At the rev-vdW-DF2//r²SCAN+rVV10 level, the etch step (*Ge)GeF3 → *GeF + GeF2(g) (GeF2 leaving; once the site has reacted with 2 HF) on Ge(110), with one H on each top Ge atom (1.36 nm² cell) (remark: r2SCAN+rVV10 missed its lab check on barriers) shows an activation barrier of 0.45 eV.